DFT results

Task: estimate the PBEsol+DMFT result for MoGeO4 in I41md.
Answer: largest screened d-shell local moment in the paramagnetic phase 1.706 μB and largest instantaneous d-shell magnetic moment 2.149 μB

Q: What does SCAN+rVV10 give for a neutral Y_{Pt} center (next to 3 Ga, 1 Pd, 3 Pt and 4 Y) in trigonal Ga₂PdPt₃Y₂ in P3m1 (32-atom cell)?
A: The density of states within about 0.4 eV of the Fermi energy is 0.463 states/eV per atom.

Task: estimate the GGA-PBEsol result for a (110)-oriented slab of Al₂FeMn (about 8 Å thick, with Ti for the outermost Al).
Answer: E_vac − E_F 4.87 eV

Q: What does SevenNet-l3i5 (machine-learned potential) give for monoclinic ordered Cd₀.₂Zn₀.₈Se₀.₇S₀.₁Te₀.₂ in C2?
A: The atomic volume is 25.5 Å³ per atom.

Q: What does r²SCAN+SOC give for a Zn_{Pd} center in rhombohedral CuNi₂PdSc₄ in R-3m (1 in 4) (remark: doubtful: it includes the strain energy of another functional's geometry)?
A: The substitution energy E_sub is 1.07 eV.

Task: estimate the HSE result for the (1 0 1) surface of tetragonal InPt₂Sc₂ in P4/mbm (12.1 Å film) (remark: doubtful: it includes the strain energy of another functional's geometry).
Answer: surface energy γ 1.43 J/m^2

Task: estimate the BLYP result for a Sn_{Ni} center in orthorhombic MgNi₂O₄ in Cmcm (1 in 12) (remark: doubtful: it includes the strain energy of another functional's geometry).
Answer: substitution energy E_sub -1.34 eV

Task: estimate the r²SCAN+rVV10 result for a Cl_{S} center in orthorhombic ordered WS₀.₅Te₁.₅ in Pmn2₁ (1 in 4).
Answer: a 3.448 Å, length of lattice vector b 14.14 Å, cell length c 5.956 Å, mean distance between the dopant and its 3 nearest neighbours 2.539 Å and relative change in volume per atom 0.623 %